When an isolated sheet of Cr2 S2 Te4 V1 is calculated with DFT (PBEsol), the density of states within about 0.4 eV of the Fermi energy is 0.568 states/eV per atom, the near-E$_{F}$ spin polarization is 21.98 % and the highest spin moment of any atom is 1.068 μB.
We ran DFT (PBE) on a neutral Ag vacancy in AgAl6 [C2/m] (28-atom cell) and found that its density of states within about 0.4 eV of the Fermi energy is 0.414 states/eV per atom.
We ran DFT (PBEsol) on Si substituting for Ga in LiAg2Ga [Fm-3m] (1 in 8) and found that its density of states within about 0.4 eV of the Fermi energy is 0.265 states/eV per atom.
We ran r2SCAN meta-GGA on HfTiSi4 [C2/m] and found that its density of states within about 0.4 eV of the Fermi energy is 0.253 states/eV per atom.
We ran optB88-vdW on Ti5Si3 [P63/mcm] and found that its density of states within about 0.4 eV of the Fermi energy is 0.713 states/eV per atom.
When TiMoS2Se2 [P-6m2] is calculated with DFT-LDA (remark: doubtful), the density of states within about 0.4 eV of the Fermi energy is 0.391 states/eV per atom.
When neutral silicon on the germanium site in Ge1 Si3 Sn2 [P3m1, no. 156] (cell size N$_{atoms}$ = 24) is calculated with DFT-LDA, the density of states within about 0.4 eV of the Fermi energy is 0.101 states/eV per atom.
When a neutral missing carbon atom in C1 Ge3 [P-6m2, no. 187] (cell size N$_{atoms}$ = 32) is calculated with LAK, the density of states within about 0.4 eV of the Fermi energy is 0.128 states/eV per atom.